Simulation summary

1. o-hafnium oxide (Pca2<sub>1</sub>), tantalum substituting for hafnium (Ta<sub>Hf</sub>): PBE0 (remark: some electrons of Ta_Hf(-3) may be the host's own) metastable transition level above valence band (-2/-3) 5.66 eV
2. disilicon dinitride oxide (Si<sub>2</sub>N<sub>2</sub>O) (Cmc2<sub>1</sub>), hydrogen–carbon complex (H<sub>i</sub>–C<sub>N</sub>): DFT-HSE06 (remark: C_N–H_i(-2) is lower with its parts further apart) metastable transition level above valence band (-1/-2) 4.05 eV, metastable transition level below conduction band (-1/-2) 2.56 eV
3. 4H-silicon carbide, silicon–arsenic complex (Si<sub>C</sub>–As<sub>Si</sub>): DFT-HSE06 (remark: As_Si–Si_C can rearrange into a lower defect) metastable transition level above valence band (0/-1) 3.07 eV, metastable transition level below conduction band (0/-1) 0.07 eV
4. carbon (C) (Fd-3m), sulfur–magnesium complex (S<sub>C</sub>–Mg<sub>C</sub>): DFT-r2SCAN metastable transition level above valence band (0/-1) 4.57 eV, metastable transition level above valence band (-1/-2) 4.70 eV